Simulation summary

Calculations on the gas-phase dissociative ionization e⁻ + SiF3(OPh) → SiF3 + OPh⁺ + 2 e⁻ with PBE0-D3(BJ)//ωB97X-D3(BJ) (remark: not checked against measurements) yield a reaction threshold energy from thermochemistry at 0 K of 13.04 eV.

With B2GP-PLYP-D3(BJ)//ωB97X-D3(BJ), we obtain for the gas-phase ion-pair formation e⁻ + Al(OiPr)3 → Al(OiPr)2⁻ + OiPr⁺ (rearranged) + e⁻ (remark: not checked against measurements) a reaction threshold energy from thermochemistry at 0 K of 9.17 eV.

With ωB97M-V//ωB97X-D3(BJ), we obtain for the gas-phase dissociative ionization e⁻ + SnMe3(NH2) → SnMe2(NH2)⁺ + CH3 + 2 e⁻ (remark: not checked against measurements) a reaction threshold energy from thermochemistry at 0 K of 9.06 eV.

Calculations on the gas-phase dissociative ionization e⁻ + MgCl(NEt2) → Mg(NEt2)⁺ (rearranged) + Cl + 2 e⁻ with ωB97M-V//ωB97X-D3(BJ) (remark: not checked against measurements) yield a reaction threshold energy from thermochemistry at 0 K of 11.47 eV.

Calculations on the gas-phase dissociative electron attachment e⁻ + HCOCl → ClCO + H⁻ with CCSD(T)//ωB97X-D3(BJ) (remark: not checked against measurements) yield a reaction threshold energy from thermochemistry at 0 K of 3.14 eV.

Calculations on the ionizing collision of an electron with a free SiFBrI2 molecule producing SiFBrI + I⁺ + 2e with r2SCAN-D4//ωB97X-D3(BJ) (remark: not checked against measurements) yield a reaction threshold energy from thermochemistry at 0 K of 13.31 eV.

Calculations on the gas-phase dissociative electron attachment e⁻ + TiCpMe2 → TiMe2 + Cp⁻ with CCSD(T)//ωB97X-D3(BJ) (remark: not checked against measurements) yield a reaction threshold energy from thermochemistry at 0 K of 2.63 eV.

With CCSD(T)//ωB97X-D3(BJ), we obtain for the process ZnCl(g) + e⁻ → Zn(g) + Cl⁺(g) + 2e⁻ (remark: not checked against measurements) a reaction threshold energy from thermochemistry at 0 K of 15.01 eV.

With CCSD(T)//ωB97X-D3(BJ), we obtain for dissociative electron attachment to gas-phase MoClBr3 yielding Br⁻ and MoClBr2 (remark: not checked against measurements; some of this molecule's thresholds have a large triples correction) a reaction threshold energy from thermochemistry at 0 K of -0.47 eV.

With CCSD(T)//ωB97X-D3(BJ), we obtain for the reaction Ni(NH2)2(g) + e⁻ → Ni(NH2)(g) + NH2⁺(g) + 2e⁻ (remark: not checked against measurements; spin-contaminated) a reaction threshold energy from thermochemistry at 0 K of 14.50 eV.

With ωB97M-V//ωB97X-D3(BJ), we obtain for the gas-phase ion-pair formation e⁻ + GaMe2(CF3) → GaMe(CF3)⁺ + CH3⁻ + e⁻ (remark: not checked against measurements) a reaction threshold energy from thermochemistry at 0 K of 10.22 eV.

With PBE0-D3(BJ)//ωB97X-D3(BJ), we obtain for the gas-phase ion-pair formation e⁻ + TeCl(NMe2) → TeCl⁻ + NMe2⁺ + e⁻ (remark: not checked against measurements; a ground state's spin is unsure; the ion is taken intact, though it has a lower isomer) a reaction threshold energy from thermochemistry at 0 K of 8.33 eV.

With ωB97M-V//ωB97X-D3(BJ), we obtain for the gas-phase dissociative electron attachment e⁻ + PH2(NMe2) → PH(NMe2) + H⁻ (remark: not checked against measurements) a reaction threshold energy from thermochemistry at 0 K of 2.38 eV.

Calculations on the gas-phase dissociative ionization e⁻ + GaHMe → GaH + CH3⁺ + 2 e⁻ with ωB97M-V//ωB97X-D3(BJ) (remark: not checked against measurements) yield a reaction threshold energy from thermochemistry at 0 K of 11.16 eV.

With PBE0-D3(BJ)//ωB97X-D3(BJ), we obtain for the gas-phase ion-pair formation e⁻ + VOBr3 → VOBr2⁺ + Br⁻ + e⁻ (remark: not checked against measurements) a reaction threshold energy from thermochemistry at 0 K of 9.00 eV.

With B2GP-PLYP-D3(BJ)//ωB97X-D3(BJ), we obtain for the gas-phase dissociative ionization e⁻ + ReO2(NMe2) → ReO2⁺ + NMe2 + 2 e⁻ (remark: not checked against measurements; a ground state's spin is unsure) a reaction threshold energy from thermochemistry at 0 K of 13.69 eV.